Calculations on vacancy-mediated gold diffusion in HfC (Fm$\bar{3}$m, No. 225) (Hf-site substitutional–vacancy pair, vacancy also on the Hf site) with optB86b-vdW on r²SCAN geometries (remark: not checked against measurements; an upper bound; a lower path may be missing; activation energies built on it missed their lab check) yield a 3D migration barrier of 4.67 eV and a maximum saddle-point energy of the dopant-moving jumps, with the lowest dopant–vacancy pair as zero of 4.64 eV.
With RPBE, we obtain for diffusion of the pair of substitutional S and a vacancy on Si sites along the coincidence interface of tetragonal MoSi2(110) with bcc Ta(110) (3:7 surface unit cells, twist angle 24.7°, in-plane strain in Ta of 1.4% and -3.1%) (remark: the same calculation in r2SCAN missed its lab check; an idealized interface) a migration energy barrier in the [$\bar{1}$11] direction of 1.83 eV, a migration barrier in the plane, perpendicular to [$\bar{1}$11] of 1.83 eV, an excess migration barrier over bulk for the easiest direction of 0.78 eV and a migration barrier in the easiest direction minus the bulk's, plus the segregation energy of -0.52 eV.
With DFT (PBEsol), we obtain for diffusion of the pair of substitutional Cl and a vacancy on Si sites along the Σ5 (310)[001] symmetric tilt grain boundary in fluorite NiSi2 (remark: not checked against measurements; a lower path may exist) a migration energy barrier in the [001] direction of 1.41 eV, a migration energy barrier in the [1$\bar{3}$0] direction of 2.01 eV, an excess migration barrier over bulk for the easiest direction of -0.19 eV and a migration barrier in the easiest direction minus the bulk's, plus the segregation energy of -0.87 eV.
With DFT (PBEsol), we obtain for diffusion of the F interstitial or interstitialcy along the Σ5 (310)[001] symmetric tilt grain boundary in rock-salt TiN (remark: not checked against measurements) a migration energy barrier in the [001] direction of 2.25 eV.
With PBEsol on r²SCAN geometries, we obtain for vacancy-mediated tin diffusion in MoP (P$\bar{6}$m2, No. 187) (Mo-site substitutional–vacancy pair, vacancy also on the Mo site) (remark: not checked against measurements; a structure wasn't relaxed in its final electronic state; an upper bound; activation energies built on it missed their lab check) a migration barrier within the (001) plane of 3.86 eV, an E$_{m}$ (3D), upper bound of 4.37 eV and a maximum saddle-point energy of the dopant-moving jumps, with the lowest dopant–vacancy pair as zero of 0.73 eV.
Calculations on vacancy-mediated iron diffusion in Ti$_{2}$N (P4$_{2}$/mnm, No. 136) (Ti-site substitutional–vacancy pair, vacancy also on the Ti site) with PBEsol on r²SCAN geometries (remark: not checked against measurements; activation energies built on it missed their lab check) yield a migration barrier within the (001) plane of 2.36 eV, an E$_{m}$ (3D), upper bound of 2.36 eV and a maximum saddle-point energy of the dopant-moving jumps, with the lowest dopant–vacancy pair as zero of 2.14 eV.
With optB86b-vdW on r²SCAN geometries, we obtain for migration of the sodium interstitial in HfB$_{2}$ (P6/mmm, No. 191) (remark: not checked against measurements) a migration barrier within the (001) plane of 0.73 eV and a 3D migration barrier of 2.10 eV.
With r2SCAN meta-GGA, we obtain for diffusion of the N vacancy along the Σ7 (21-30) twin boundary in WC-type TaN (remark: not checked against measurements) a migration energy barrier in the [0001] direction of 3.33 eV, a migration energy barrier in the [4$\bar{5}$10] direction of 4.37 eV, an excess migration barrier over bulk for the easiest direction of -0.98 eV and a migration barrier in the easiest direction minus the bulk's, plus the segregation energy of -3.94 eV.